First-principles data

crystal	space group	case	functional	remark	binding energy (positive for attraction) [eV]
Ru	P63/mmc	Ti-P pair (Ti on Ru's site and P on Ru's site), 96-site supercell, 2.78 Å apart, on lattice sites 2.65 Å apart, sharing 2 host neighbours	RPBE on rescaled r2SCAN geometries	the same calculation in r2SCAN missed its lab check on indium's pairs in Cu and Ag; the interaction reaches far, so further shells and periodic images may matter	0.198
Mo	Im-3m	Si_Mo-C_i pair, 108-site supercell, pair separation 3.54 Å, 2 common host neighbors, C coordinated by 6 Mo	r2SCAN meta-GGA	not checked against measurements; the interaction reaches far, so further shells and periodic images may matter	0.097